First-principles data

formula	space group	method	remark	E_f [eV/atom]
monoclinic Cu2InGaSeS3	Cm	r2SCAN	-	-0.66
tetragonal Mg3Zr2Ru	P4/mmm	HSE06	doubtful: it includes the strain energy of another functional's geometry	-0.20
trigonal CsKHfF6	P312	PBEsol	-	-3.43
monoclinic Hg3SSe2	Cc	r2SCAN+D3(BJ)-ATM	-	-0.25